Calculated properties

RPBE gives a W atom occupying a Co lattice site in cobalt monosilicide (No. 198) (remark: not checked against measurements) a formation energy relative to the most stable W site in the extreme Co-rich limit, where a native defect has zero formation energy of 1.96 eV, a formation energy relative to the most stable W site in the extreme Si-rich limit, where a native defect has zero formation energy of 0.00 eV and a ΔEf relative to the most stable W site (midpoint chemical potentials) of 0.23 eV.